Relaxed structures from a DFT study of interstitial O near the interface of SiO2 on 4H-SiC(11-20)

They can include metastable forms and reference structures, such as a clean host or a free molecule. Learned potentials proposed many of the starting structures, and made any amorphous part.

A periodic cell (C80H4O58Si106, charge -1, net moment 1 μB), relaxed in r2SCAN:
248
Lattice="10.6618 0 0 0 10.0772 0 0.455 0.5969 26.1351" pbc="T T T"
Si 2.791 0.156 0.64
C 2.817 2.07 0.604
C 8.121 2.091 0.56
Si 8.119 0.207 0.748
Si 4.6 5.201 0.676
Si 9.847 5.334 0.714
C 4.577 7.098 0.652
C 10.045 7.201 0.749
Si 6.381 7.663 0.719
C 6.412 9.551 0.665
Si 1.013 2.63 0.77
Si 6.344 2.744 0.765
C 0.894 4.524 0.757
C 6.342 4.6 0.822
C 1.075 9.501 0.77
Si 1.17 7.655 0.887
Si 9.017 2.729 2.144
Si 0.121 0.166 2.233
Si 5.441 0.175 2.176
Si 3.702 2.687 2.184
C 3.679 4.569 2.226
Si 3.726 7.713 2.243
Si 9.044 7.757 2.244
C 3.671 9.621 2.211
C 0.117 2.052 2.271
C 5.463 2.055 2.272
C 9.016 4.618 2.258
Si 1.899 5.162 2.265
Si 7.238 5.223 2.293
C 7.269 7.113 2.285
C 9.016 9.646 2.255
C 1.985 7.032 2.375
C 2.795 2.066 3.748
C 8.132 2.089 3.736
C 6.352 9.624 3.744
Si 2.8 0.173 3.753
Si 8.124 0.196 3.769
Si 1.013 2.683 3.793
Si 6.348 2.693 3.787
C 1.013 4.563 3.813
C 6.345 4.579 3.822
Si 4.572 5.203 3.769
Si 9.906 5.212 3.788
C 4.609 7.105 3.785
C 9.92 7.113 3.796
Si 1.039 7.718 3.822
Si 6.378 7.737 3.79
C 1.028 9.61 3.777
Si 0.133 0.171 5.312
Si 5.463 0.175 5.293
C 0.128 2.062 5.333
C 5.462 2.066 5.329
Si 3.684 2.689 5.294
Si 9.015 2.698 5.294
C 3.685 4.579 5.32
C 9.017 4.585 5.331
Si 1.911 5.206 5.331
Si 7.239 5.213 5.334
C 7.253 7.11 5.337
Si 3.699 7.728 5.309
Si 9.025 7.735 5.321
C 3.688 9.618 5.304
C 9.014 9.627 5.314
C 1.922 7.102 5.356
Si 2.798 0.172 6.841
Si 8.127 0.177 6.847
C 2.795 2.067 6.843
C 8.126 2.072 6.848
C 6.351 9.622 6.846
Si 1.017 2.691 6.864
Si 6.348 2.693 6.859
C 1.022 4.579 6.875
C 6.353 4.581 6.875
Si 4.578 5.21 6.852
Si 9.909 5.214 6.858
C 4.585 7.106 6.852
C 9.915 7.11 6.864
Si 1.029 7.731 6.871
Si 6.36 7.733 6.855
C 1.021 9.62 6.861
C 5.458 2.069 8.405
C 10.788 2.071 8.414
Si 3.68 2.691 8.38
Si 9.012 2.696 8.388
C 3.69 4.58 8.397
C 9.022 4.584 8.398
Si 1.915 5.212 8.404
Si 7.245 5.214 8.399
C 1.92 7.108 8.408
C 7.251 7.109 8.395
Si 3.696 7.73 8.38
Si 9.026 7.734 8.392
C 3.684 9.618 8.388
C 9.014 9.624 8.392
Si 5.461 10.252 8.384
Si 10.791 10.254 8.395
C 2.788 2.064 9.915
C 8.12 2.072 9.934
Si 6.344 2.693 9.944
C 6.36 4.582 9.944
Si 4.584 5.21 9.93
Si 9.917 5.215 9.926
C 4.591 7.104 9.911
C 9.923 7.11 9.93
Si 1.033 7.736 9.937
Si 6.367 7.734 9.922
C 1.013 9.628 9.942
C 6.346 9.624 9.929
Si 2.792 10.248 9.924
Si 8.123 10.253 9.925
Si 1.013 2.696 9.955
C 1.03 4.583 9.95
Si 3.668 2.687 11.443
Si 3.705 7.719 11.437
C 5.444 2.074 11.492
C 10.773 2.087 11.522
Si 9.003 2.699 11.469
C 3.697 4.569 11.471
C 9.035 4.587 11.464
Si 1.93 5.216 11.483
Si 7.257 5.214 11.47
C 1.93 7.111 11.469
C 7.281 7.112 11.452
Si 9.052 7.742 11.466
C 3.678 9.61 11.467
C 9.007 9.629 11.465
Si 5.443 10.259 11.463
Si 10.783 10.265 11.482
C 2.736 2.042 12.927
C 4.65 7.044 12.912
C 8.084 2.056 13.004
Si 6.331 2.696 13.046
C 6.379 4.579 13.028
Si 4.598 5.167 13.013
Si 9.951 5.239 12.977
C 9.956 7.122 13.011
Si 6.385 7.747 12.96
Si 1.075 7.751 13.019
C 0.999 9.628 13.021
C 6.305 9.638 12.998
Si 2.765 10.24 13
Si 8.084 10.236 12.997
Si 1.018 2.733 13.073
C 1.082 4.629 13.059
Si 3.86 7.688 14.411
Si 3.567 2.603 14.451
Si 8.973 2.741 14.451
C 9.037 4.621 14.486
Si 7.287 5.31 14.504
C 2.077 7.213 14.541
C 7.264 7.17 14.505
Si 9.023 7.711 14.534
C 3.72 9.529 14.493
C 8.988 9.567 14.478
Si 10.698 10.226 14.523
C 5.355 2.048 14.574
C 10.717 2.046 14.599
C 3.726 4.506 14.6
Si 1.993 5.333 14.609
Si 5.447 10.231 14.589
H 8.498 9.942 15.384
H 2.871 2.089 15.645
O 4.767 7.273 15.746
O 0.96 5.06 15.835
O 3.06 9.48 15.821
O 6.202 9.479 15.844
O 5.471 2.7 15.889
O 6.438 5.014 15.868
Si 10.015 5.323 15.924
O 9.704 6.933 15.859
O 0.562 9.475 15.875
O 0.329 2.438 16.01
O 8.441 2.352 15.971
Si 4.99 4.293 16.002
Si 6.306 7.832 15.978
Si 1.78 8.409 15.971
Si 9.671 2.816 16.957
O 9.594 4.438 17.227
O 1.639 7.594 17.346
O 4.359 4.627 17.433
O 6.982 7.504 17.415
O 9.657 2.082 18.356
Si 1.731 7.807 18.946
Si 7.212 8.125 18.913
Si 4.554 4.309 19.001
O 8.629 8.928 18.968
O 3.309 8.075 19.17
O 5.882 9.018 19.162
O 3.953 2.871 19.321
O 0.644 8.947 19.335
O 6.123 4.304 19.358
O 3.773 10.483 19.518
O 1.405 6.491 19.839
Si 4.409 9.055 19.823
Si 9.32 2.137 19.937
O 3.767 5.391 19.873
Si 9.857 9.241 20.009
O 7.325 7.042 20.087
Si 3.316 1.737 20.245
O 7.767 2.453 20.188
O 1.719 1.953 20.26
O 9.715 0.691 20.481
O 10.198 3.234 20.727
Si 6.855 3.689 20.672
Si 2.483 5.722 20.793
Si 1.017 2.971 21.307
O 1.802 4.383 21.368
O 7.71 4.853 21.356
O 9.779 8.439 21.392
O 4.509 8.745 21.396
Si 7.2 6.366 21.561
O 5.764 3.237 21.746
O 3.751 1.707 21.797
O 5.642 6.479 21.981
O 3.017 6.638 22.013
Si 4.396 7.441 22.356
Si 5.011 2.175 22.688
O 8.198 6.971 22.667
O 1.038 2.284 22.778
Si 9.026 8.338 22.819
O 5.959 0.932 23.009
O 7.978 9.515 23.14
O 4.33 8.003 23.855
Si 7.235 0.619 23.961
O 8.206 1.912 23.967
O 4.523 2.863 24.05
O 10.165 8.285 23.969
O 10.074 3.737 24.07
Si 0.879 3.095 24.172
O 2.233 3.99 24.338
O 7.595 4.354 24.497
O 6.316 6.368 24.497
Si 8.699 3.224 24.795
Si 3.636 3.638 25.14
Si 7.619 5.814 25.364
Si 3.977 8.367 25.375
Si 10.28 8.951 25.431
O 6.483 10.447 25.409
O 0.96 9.924 25.546
O 3.867 10.007 25.499
O 0.787 2.406 25.642
O 4.257 5.068 25.566
O 9.292 5.643 25.626
O 9.147 10.101 25.566
O 7.714 7.579 25.659
O 2.496 7.738 25.72
H 6.001 2.833 25.785
H 1.889 5.505 26.024

A periodic cell (C80H4O58Si106, charge -1, net moment 1 μB), relaxed in r2SCAN:
248
Lattice="10.6618 0 0 0 10.0772 0 0.455 0.5969 26.1351" pbc="T T T"
O 8.652 7.997 0.176
C 8.076 2.187 0.545
Si 2.811 0.14 0.62
Si 8.143 0.299 0.643
C 2.852 2.054 0.592
Si 6.431 7.64 0.598
C 6.454 9.556 0.556
Si 4.584 5.218 0.735
C 4.59 7.107 0.676
Si 1.05 2.573 0.784
Si 6.32 2.755 0.797
C 0.958 4.43 0.793
C 6.332 4.605 0.84
C 1.088 9.481 0.787
Si 9.944 5.219 0.875
Si 1.239 7.64 0.867
C 10.312 6.932 1.137
Si 5.47 0.152 2.139
Si 9.031 7.773 2.102
Si 0.126 0.146 2.242
Si 3.709 2.666 2.194
Si 9.011 2.707 2.165
C 7.266 7.089 2.219
C 3.691 9.614 2.195
C 9.019 9.681 2.195
C 0.122 2.029 2.271
C 5.467 2.037 2.276
C 3.696 4.548 2.251
C 9.008 4.555 2.327
Si 1.92 5.153 2.289
Si 7.253 5.216 2.321
Si 3.758 7.71 2.26
C 2.042 7.023 2.386
Si 2.808 0.159 3.744
Si 8.141 0.177 3.743
C 2.796 2.054 3.747
C 8.131 2.063 3.743
C 6.368 9.604 3.715
Si 1.013 2.676 3.794
Si 6.358 2.675 3.795
C 1.017 4.558 3.824
C 6.353 4.563 3.833
Si 4.586 5.195 3.789
Si 9.907 5.231 3.817
C 4.634 7.093 3.795
C 9.901 7.123 3.813
Si 1.025 7.697 3.811
Si 6.399 7.716 3.756
C 1.038 9.594 3.774
Si 0.139 0.157 5.307
Si 5.473 0.156 5.275
C 0.132 2.051 5.333
C 5.465 2.05 5.326
Si 3.688 2.678 5.294
Si 9.02 2.687 5.296
C 3.69 4.567 5.328
C 9.023 4.572 5.349
Si 1.915 5.2 5.338
Si 7.25 5.204 5.343
C 7.262 7.099 5.322
Si 3.705 7.715 5.308
Si 9.036 7.725 5.32
C 3.696 9.606 5.295
C 9.019 9.618 5.304
C 1.928 7.093 5.354
Si 2.803 0.161 6.834
Si 8.133 0.167 6.836
C 2.798 2.056 6.841
C 8.129 2.061 6.849
Si 6.365 7.721 6.841
C 6.356 9.61 6.834
Si 1.02 2.682 6.862
Si 6.352 2.681 6.858
C 1.026 4.569 6.88
C 6.356 4.57 6.879
Si 4.582 5.201 6.857
Si 9.912 5.207 6.868
C 4.589 7.096 6.853
C 9.918 7.102 6.877
Si 1.032 7.719 6.868
C 1.026 9.61 6.858
C 5.461 2.058 8.403
C 10.79 2.061 8.413
Si 3.683 2.681 8.377
Si 9.015 2.686 8.388
C 3.692 4.569 8.4
C 9.024 4.574 8.406
Si 1.918 5.203 8.406
Si 7.249 5.205 8.4
C 1.923 7.099 8.409
C 7.253 7.1 8.39
Si 3.699 7.72 8.378
Si 9.029 7.725 8.394
C 3.688 9.609 8.383
C 9.017 9.615 8.388
Si 5.464 10.241 8.374
Si 10.794 10.244 8.39
C 2.789 2.055 9.912
C 8.121 2.063 9.934
Si 6.345 2.684 9.942
C 6.361 4.573 9.945
Si 4.586 5.201 9.93
Si 9.918 5.207 9.929
C 4.593 7.095 9.91
C 9.924 7.102 9.936
Si 1.034 7.726 9.935
Si 6.368 7.725 9.916
C 1.015 9.619 9.94
C 6.348 9.615 9.924
Si 2.793 10.239 9.918
Si 8.125 10.245 9.919
Si 1.014 2.687 9.952
C 1.031 4.574 9.953
Si 3.668 2.678 11.44
Si 3.705 7.711 11.433
C 5.445 2.065 11.491
C 10.773 2.079 11.52
Si 9.003 2.69 11.467
C 3.697 4.56 11.47
C 9.035 4.578 11.467
Si 1.93 5.208 11.483
Si 7.258 5.206 11.47
C 1.93 7.103 11.47
C 7.28 7.104 11.451
Si 9.051 7.734 11.466
C 3.679 9.602 11.463
C 9.007 9.621 11.463
Si 5.444 10.25 11.458
Si 10.783 10.257 11.478
C 2.735 2.035 12.924
C 4.649 7.036 12.908
C 8.083 2.049 13.003
Si 6.329 2.689 13.046
C 6.378 4.571 13.029
Si 4.597 5.159 13.01
Si 9.949 5.232 12.977
C 9.953 7.115 13.015
Si 1.072 7.744 13.017
Si 6.383 7.739 12.958
C 0.998 9.62 13.019
C 6.305 9.63 12.996
Si 2.764 10.232 12.995
Si 8.084 10.228 12.993
Si 1.017 2.725 13.068
C 1.08 4.622 13.059
Si 3.565 2.596 14.447
Si 8.972 2.734 14.447
Si 3.854 7.681 14.403
C 9.036 4.615 14.487
Si 7.285 5.302 14.504
C 2.073 7.208 14.54
C 7.26 7.162 14.508
Si 9.019 7.706 14.535
C 3.719 9.523 14.488
C 8.986 9.561 14.477
Si 10.696 10.219 14.52
C 5.353 2.042 14.577
C 10.716 2.039 14.594
C 3.722 4.5 14.596
Si 1.99 5.327 14.606
Si 5.446 10.224 14.586
H 8.495 9.938 15.381
H 2.867 2.084 15.643
O 4.754 7.262 15.741
O 0.959 5.06 15.837
O 3.058 9.478 15.817
O 6.195 9.468 15.843
O 5.463 2.697 15.893
O 6.434 5.008 15.869
Si 10.013 5.321 15.922
O 9.698 6.93 15.864
O 0.56 9.47 15.874
O 8.443 2.347 15.971
O 0.332 2.437 16.004
Si 4.983 4.292 15.997
Si 6.289 7.82 15.975
Si 1.781 8.406 15.967
Si 9.676 2.816 16.948
O 9.594 4.436 17.227
O 4.343 4.645 17.423
O 6.925 7.486 17.431
O 1.649 7.601 17.352
O 9.671 2.084 18.35
Si 1.708 7.841 18.948
Si 7.148 8.16 18.902
O 8.577 8.943 18.913
Si 4.529 4.33 18.991
O 5.835 9.087 19.123
O 3.281 8.111 19.206
O 3.967 2.867 19.286
O 0.603 8.981 19.296
O 6.094 4.381 19.362
O 3.725 10.493 19.66
Si 9.29 2.158 19.917
O 3.709 5.381 19.874
O 1.375 6.546 19.868
Si 4.397 9.069 19.861
Si 9.805 9.264 19.947
O 7.738 2.504 20.132
O 7.205 7.129 20.134
O 1.678 2.036 20.24
Si 3.274 1.806 20.258
O 9.656 0.702 20.463
Si 6.856 3.747 20.649
O 10.143 3.252 20.735
Si 2.445 5.753 20.808
Si 0.967 3.019 21.315
O 7.742 4.908 21.319
O 9.678 8.422 21.303
O 1.723 4.443 21.395
O 4.597 8.666 21.407
Si 7.182 6.396 21.581
O 5.777 3.291 21.733
O 3.659 1.891 21.818
O 3.02 6.643 22.033
O 5.656 6.375 22.129
Si 4.422 7.391 22.392
Si 4.972 2.264 22.668
O 8.109 7.08 22.707
Si 8.954 8.454 22.744
O 0.976 2.329 22.784
O 5.827 0.941 22.939
O 7.954 9.683 23.047
O 7.896 2.196 23.82
Si 7.147 0.753 23.869
O 4.453 7.913 23.906
O 10.126 8.534 23.854
O 4.558 2.952 24.05
O 10.042 3.772 24.117
Si 0.859 3.125 24.192
O 2.231 4.01 24.339
O 7.614 4.624 24.432
Si 8.604 3.329 24.75
Si 3.642 3.681 25.149
O 9.264 0.67 25.264
O 7.22 7.338 25.335
Si 10.069 9.327 25.256
O 6.473 10.49 25.326
Si 4.014 8.347 25.393
Si 7.755 5.816 25.528
O 3.877 9.988 25.472
O 0.817 2.39 25.633
O 4.31 5.111 25.559
O 0.919 9.831 25.596
O 2.531 7.72 25.684
H 6.01 2.899 25.768
O 9.369 5.767 25.751
H 1.884 5.473 26.05

A periodic cell (C80H4O58Si106, charge -2), relaxed in r2SCAN:
248
Lattice="10.6618 0 0 0 10.0772 0 0.455 0.5969 26.1351" pbc="T T T"
C 6.469 9.432 0.547
Si 2.654 0.086 0.635
C 2.786 1.991 0.643
C 8.05 2.088 0.582
Si 6.351 7.545 0.642
Si 8.158 0.202 0.664
Si 4.536 5.119 0.695
C 4.539 7.022 0.654
Si 0.992 2.613 0.822
Si 6.307 2.674 0.798
C 0.968 4.483 0.834
C 6.319 4.542 0.808
Si 9.948 5.233 0.849
C 0.956 9.481 0.755
C 10.073 7.092 0.868
Si 1.13 7.693 0.891
Si 5.439 0.09 2.13
Si 0.117 0.106 2.213
Si 3.671 2.603 2.198
Si 9.007 2.659 2.155
C 7.241 7.047 2.237
Si 3.71 7.67 2.249
C 3.661 9.564 2.195
C 8.982 9.613 2.231
C 0.106 2.003 2.335
C 5.438 1.981 2.287
C 3.684 4.499 2.258
C 9.008 4.541 2.312
Si 1.92 5.143 2.299
Si 7.233 5.163 2.305
Si 9.011 7.73 2.251
C 1.984 7.013 2.376
Si 2.785 0.114 3.746
C 6.338 9.565 3.729
Si 8.109 0.144 3.751
C 2.779 2.01 3.774
C 8.113 2.032 3.754
Si 0.997 2.634 3.819
Si 6.336 2.627 3.791
C 1.012 4.524 3.839
C 6.338 4.519 3.828
Si 4.571 5.151 3.781
Si 9.901 5.165 3.817
C 4.6 7.05 3.791
C 9.904 7.066 3.802
Si 1.028 7.685 3.819
Si 6.361 7.683 3.762
C 1.007 9.567 3.803
Si 0.122 0.128 5.317
Si 5.449 0.122 5.279
C 5.449 2.015 5.337
Si 3.671 2.639 5.3
Si 9.003 2.647 5.3
C 3.679 4.531 5.333
Si 1.904 5.165 5.343
Si 7.234 5.165 5.335
C 7.244 7.062 5.322
Si 3.688 7.681 5.308
Si 9.016 7.693 5.317
C 3.676 9.569 5.308
C 9 9.582 5.312
C 0.114 2.02 5.364
C 9.009 4.536 5.353
C 1.912 7.058 5.363
Si 6.351 7.69 6.842
C 6.34 9.578 6.841
Si 2.787 10.207 6.839
Si 8.117 10.212 6.839
C 2.783 2.025 6.855
C 8.113 2.029 6.857
Si 6.338 2.648 6.859
Si 1.006 2.651 6.875
C 1.015 4.54 6.89
C 6.344 4.538 6.879
Si 4.57 5.168 6.855
Si 9.902 5.173 6.866
C 4.577 7.063 6.856
C 9.906 7.07 6.869
Si 1.02 7.693 6.871
C 1.009 9.58 6.874
C 5.448 2.031 8.409
C 10.777 2.035 8.427
Si 3.671 2.653 8.381
Si 9.002 2.658 8.388
C 3.682 4.543 8.405
C 9.013 4.547 8.406
Si 1.908 5.177 8.409
Si 7.238 5.177 8.398
C 1.912 7.072 8.414
C 7.242 7.072 8.393
Si 3.688 7.693 8.378
Si 9.017 7.699 8.39
C 3.676 9.581 8.389
C 9.004 9.587 8.392
Si 5.451 10.213 8.377
Si 10.782 10.218 8.397
C 2.778 2.033 9.919
C 8.109 2.04 9.934
Si 6.334 2.661 9.941
C 6.352 4.55 9.945
Si 4.577 5.178 9.931
Si 9.909 5.184 9.926
C 4.584 7.072 9.913
C 9.915 7.079 9.933
Si 1.025 7.704 9.937
Si 6.359 7.702 9.918
C 1.004 9.595 9.945
C 6.337 9.592 9.927
Si 2.783 10.216 9.92
Si 8.114 10.221 9.92
Si 1.004 2.664 9.956
C 1.022 4.552 9.958
Si 3.659 2.66 11.442
Si 3.698 7.692 11.435
C 5.434 2.046 11.492
C 10.763 2.061 11.521
Si 8.993 2.672 11.46
C 3.69 4.542 11.474
C 9.028 4.56 11.464
Si 1.924 5.191 11.485
Si 7.25 5.188 11.468
C 1.923 7.084 11.472
C 7.273 7.085 11.456
Si 9.044 7.716 11.464
C 3.67 9.583 11.464
C 8.998 9.602 11.463
Si 5.434 10.231 11.458
Si 10.774 10.238 11.478
C 2.728 2.022 12.928
C 4.642 7.021 12.912
C 8.07 2.033 12.989
Si 6.319 2.675 13.043
C 6.372 4.558 13.027
Si 4.59 5.144 13.014
Si 9.946 5.22 12.972
C 9.947 7.102 13.012
Si 1.067 7.73 13.019
Si 6.377 7.724 12.965
C 0.992 9.605 13.016
C 6.297 9.616 12.994
Si 2.757 10.219 12.993
Si 8.075 10.213 12.99
Si 1.01 2.712 13.063
C 1.076 4.609 13.061
Si 8.963 2.726 14.421
Si 3.851 7.671 14.408
Si 3.558 2.587 14.452
C 9.033 4.606 14.475
Si 7.284 5.293 14.499
C 2.068 7.2 14.544
C 7.252 7.154 14.519
Si 9.012 7.693 14.536
C 3.714 9.513 14.481
C 8.979 9.548 14.473
Si 10.687 10.21 14.51
C 5.345 2.032 14.573
C 10.704 2.028 14.573
C 3.719 4.489 14.604
Si 1.986 5.318 14.612
Si 5.44 10.215 14.581
H 8.493 9.926 15.38
H 2.859 2.075 15.646
O 4.752 7.259 15.744
O 0.952 5.051 15.839
O 3.054 9.479 15.807
O 6.189 9.468 15.838
O 8.42 2.335 15.929
O 5.458 2.684 15.89
O 6.445 4.988 15.863
Si 10.006 5.305 15.92
O 9.693 6.915 15.861
O 0.555 9.47 15.863
O 0.313 2.433 15.974
Si 4.991 4.281 16.005
Si 6.285 7.822 16
Si 1.778 8.409 15.969
Si 9.649 2.793 16.918
O 9.571 4.411 17.209
O 4.393 4.662 17.433
O 1.656 7.629 17.359
O 6.901 7.524 17.468
O 9.617 2.013 18.28
O 8.568 9.071 18.829
Si 1.723 7.963 18.946
Si 7.154 8.261 18.923
Si 4.587 4.364 19.009
O 5.832 9.193 19.119
O 3.315 8.187 19.168
O 0.61 9.118 19.217
O 4.3 2.81 19.253
O 6.107 4.602 19.475
O 3.624 0.461 19.744
O 3.581 5.298 19.819
Si 9.293 2.239 19.856
O 1.384 6.714 19.904
Si 4.398 9.156 19.875
Si 9.8 9.377 19.88
O 1.84 2.445 20.015
O 7.75 2.637 20.058
Si 3.351 1.948 20.226
O 7.256 7.269 20.183
O 9.655 0.8 20.453
O 10.182 3.403 20.491
Si 6.911 3.863 20.69
Si 2.427 5.849 20.808
Si 0.975 3.21 21.185
O 9.616 8.46 21.16
O 7.832 5.008 21.334
O 4.647 8.717 21.4
O 1.591 4.672 21.462
Si 7.33 6.511 21.633
O 3.71 2.074 21.784
O 5.929 3.309 21.819
O 3.145 6.679 21.99
O 5.807 6.504 22.213
Si 4.507 7.45 22.397
O 0.991 2.336 22.475
Si 5.027 2.287 22.682
Si 9.103 8.564 22.704
O 8.328 7.115 22.75
O 5.748 0.866 22.911
O 7.904 9.616 23.016
O 10.389 8.95 23.532
Si 7.043 0.607 23.86
O 4.43 7.936 23.924
O 7.745 2.038 23.98
O 10.001 3.251 23.96
O 4.678 2.91 24.109
Si 0.828 2.457 24.152
O 1.03 0.798 24.284
O 2.199 3.499 24.33
O 7.674 4.522 24.424
Si 8.619 3.165 24.75
Si 10.762 9.723 24.999
Si 3.589 3.5 25.147
O 6.434 10.254 25.32
Si 3.946 8.344 25.402
O 9.365 10.491 25.43
Si 7.83 5.717 25.518
O 7.457 7.322 25.473
O 3.845 9.97 25.525
O 4.201 4.992 25.568
O 9.441 5.554 25.714
O 2.442 7.763 25.7
O 10.321 8.182 25.672
O 0.534 2.567 25.844
H 5.993 2.795 25.79
H 1.903 5.458 26.061

A periodic cell (C80H4O58Si106, charge -1, net moment 1 μB), relaxed in r2SCAN:
248
Lattice="10.6618 0 0 0 10.0772 0 0.455 0.5969 26.1351" pbc="T T T"
C 8.08 2.091 0.572
C 4.568 7.045 0.645
Si 6.38 7.562 0.648
C 6.483 9.449 0.575
Si 2.813 0.143 0.68
Si 8.17 0.21 0.66
C 2.855 2.026 0.659
Si 4.56 5.142 0.692
Si 1.038 2.605 0.836
Si 6.335 2.689 0.8
C 0.991 4.483 0.816
C 6.348 4.56 0.796
Si 9.976 5.251 0.834
C 10.119 7.129 0.84
Si 1.177 7.703 0.886
C 1.157 9.529 0.989
Si 5.497 0.112 2.164
Si 3.719 2.637 2.222
Si 9.034 2.688 2.16
C 7.275 7.07 2.235
Si 9.041 7.758 2.236
C 3.73 9.581 2.228
C 9.024 9.642 2.217
Si 0.137 0.181 2.302
C 5.479 2.004 2.296
C 3.717 4.528 2.261
C 9.037 4.571 2.298
Si 1.948 5.154 2.298
Si 7.259 5.186 2.303
Si 3.754 7.685 2.255
C 0.138 2.052 2.36
C 2.018 7.036 2.373
C 6.384 9.585 3.744
Si 2.826 0.142 3.77
Si 8.145 0.17 3.76
C 2.812 2.037 3.78
C 8.148 2.057 3.753
Si 1.033 2.67 3.845
Si 6.371 2.652 3.803
C 6.37 4.543 3.825
C 1.043 4.555 3.84
Si 4.602 5.174 3.792
Si 9.928 5.189 3.816
C 4.634 7.071 3.793
C 9.935 7.092 3.783
Si 1.06 7.704 3.829
Si 6.397 7.702 3.772
C 1.045 9.59 3.833
Si 5.485 0.144 5.295
Si 0.153 0.152 5.348
C 5.481 2.037 5.341
Si 3.704 2.662 5.314
Si 9.034 2.671 5.31
C 3.708 4.553 5.336
C 9.038 4.56 5.349
Si 7.263 5.186 5.342
C 7.275 7.082 5.324
Si 3.719 7.703 5.317
Si 9.046 7.714 5.318
C 3.711 9.591 5.317
C 9.034 9.604 5.313
C 0.145 2.044 5.374
Si 1.935 5.189 5.354
C 1.942 7.082 5.365
C 6.369 9.597 6.848
Si 8.144 10.232 6.848
C 2.811 2.045 6.859
C 8.141 2.049 6.859
Si 1.034 2.672 6.89
Si 6.365 2.668 6.869
C 1.041 4.56 6.892
C 6.371 4.558 6.88
Si 4.597 5.188 6.865
Si 9.928 5.193 6.872
C 4.603 7.082 6.857
C 9.932 7.09 6.866
Si 1.047 7.712 6.88
Si 6.378 7.709 6.851
C 1.038 9.599 6.886
Si 2.816 10.227 6.853
C 5.472 2.048 8.412
C 10.8 2.052 8.431
Si 3.695 2.671 8.391
Si 9.026 2.676 8.399
C 3.705 4.56 8.406
C 9.036 4.564 8.407
Si 1.931 5.194 8.418
Si 7.261 5.194 8.406
C 1.935 7.089 8.416
C 7.265 7.089 8.394
Si 3.711 7.71 8.385
Si 9.04 7.716 8.395
C 3.7 9.598 8.395
C 9.028 9.604 8.396
Si 5.475 10.231 8.387
Si 10.805 10.236 8.411
C 2.798 2.047 9.921
C 8.129 2.054 9.939
C 6.371 4.565 9.948
Si 4.596 5.192 9.937
Si 9.928 5.198 9.934
C 4.603 7.086 9.912
C 9.933 7.094 9.935
Si 1.043 7.719 9.943
Si 6.377 7.716 9.923
C 6.357 9.606 9.932
Si 2.802 10.231 9.929
Si 8.133 10.236 9.928
Si 1.024 2.679 9.965
Si 6.355 2.676 9.95
C 1.04 4.566 9.959
C 1.024 9.61 9.952
Si 3.677 2.672 11.447
Si 3.711 7.705 11.435
C 5.452 2.058 11.496
C 10.779 2.072 11.523
Si 9.01 2.683 11.473
C 3.704 4.554 11.473
C 9.042 4.572 11.469
Si 1.938 5.202 11.489
Si 7.265 5.199 11.476
C 1.936 7.096 11.473
C 7.287 7.096 11.456
Si 9.057 7.728 11.47
C 3.686 9.595 11.469
C 9.013 9.614 11.468
Si 5.45 10.243 11.466
Si 10.789 10.25 11.486
C 2.741 2.03 12.926
C 4.652 7.03 12.905
C 8.087 2.043 13.005
C 6.383 4.566 13.031
Si 4.602 5.154 13.014
Si 9.954 5.227 12.982
C 9.954 7.11 13.018
Si 1.073 7.739 13.02
Si 6.386 7.734 12.963
C 1.002 9.614 13.02
C 6.309 9.625 12.999
Si 2.767 10.229 12.998
Si 8.087 10.223 12.999
Si 1.024 2.72 13.065
Si 6.335 2.684 13.053
C 1.085 4.617 13.061
Si 8.981 2.73 14.446
Si 3.846 7.679 14.391
Si 3.569 2.593 14.452
C 9.04 4.611 14.489
Si 7.288 5.296 14.509
C 2.07 7.205 14.536
C 7.257 7.156 14.514
Si 9.016 7.702 14.543
C 3.719 9.52 14.486
C 8.989 9.557 14.481
Si 10.699 10.216 14.518
C 5.357 2.04 14.582
C 10.726 2.037 14.578
C 3.724 4.496 14.595
Si 1.994 5.325 14.609
Si 5.446 10.22 14.588
H 8.5 9.934 15.388
H 2.871 2.079 15.645
O 4.734 7.247 15.722
O 0.962 5.066 15.838
O 3.062 9.471 15.815
O 6.188 9.456 15.841
O 5.459 2.696 15.898
O 6.435 5 15.87
Si 10.016 5.317 15.928
O 9.693 6.926 15.87
O 0.565 9.472 15.871
O 8.468 2.334 15.969
O 0.36 2.447 15.971
Si 4.979 4.293 16.003
Si 6.262 7.807 15.973
Si 1.781 8.403 15.969
Si 9.713 2.805 16.934
O 9.604 4.422 17.225
O 1.639 7.595 17.346
O 4.328 4.669 17.416
O 6.816 7.462 17.449
O 9.766 2.041 18.311
O 8.433 9.047 18.751
Si 1.632 7.875 18.942
Si 7.025 8.23 18.876
Si 4.487 4.32 18.983
O 5.708 9.168 19.074
O 4.17 2.763 19.186
O 3.203 8.136 19.233
O 0.488 9.008 19.196
O 6.014 4.532 19.434
Si 9.669 9.306 19.796
O 3.536 10.495 19.818
Si 9.287 2.187 19.852
O 7.74 2.619 19.906
O 3.501 5.222 19.86
O 1.288 6.605 19.882
Si 4.307 9.11 19.887
O 1.745 2.381 20.078
O 7.08 7.236 20.139
Si 3.276 1.925 20.227
O 9.556 0.712 20.417
Si 6.883 3.798 20.592
O 10.098 3.281 20.686
Si 2.328 5.776 20.828
O 9.385 8.357 21.041
O 7.764 4.974 21.245
Si 0.928 3.113 21.296
O 4.616 8.658 21.401
O 1.526 4.595 21.538
Si 7.153 6.43 21.552
O 3.672 2.142 21.772
O 5.981 3.194 21.759
O 3.009 6.672 21.995
O 5.639 6.358 22.149
Si 4.408 7.389 22.38
O 1.015 2.188 22.569
Si 8.853 8.501 22.556
Si 4.995 2.309 22.663
O 8.088 7.079 22.706
O 5.63 0.87 22.989
O 7.764 9.619 22.97
O 10.188 8.843 23.346
Si 6.966 0.62 23.87
O 4.415 7.909 23.907
O 7.734 2.026 23.967
O 10.042 3.168 24.046
O 4.698 3.026 24.062
Si 0.845 2.347 24.229
O 0.983 0.61 24.398
O 2.196 3.413 24.392
O 7.72 4.523 24.418
Si 10.515 9.594 24.734
Si 8.614 3.143 24.751
Si 3.621 3.526 25.152
Si 3.979 8.365 25.386
O 6.426 10.275 25.357
O 9.27 10.41 25.382
Si 7.861 5.731 25.506
O 7.508 7.348 25.478
O 3.87 9.997 25.524
O 4.195 5.031 25.572
O 10.457 8.197 25.609
O 9.477 5.592 25.691
O 2.468 7.809 25.691
H 6.015 2.812 25.791
O 0.605 2.403 25.92
H 1.932 5.463 26.05
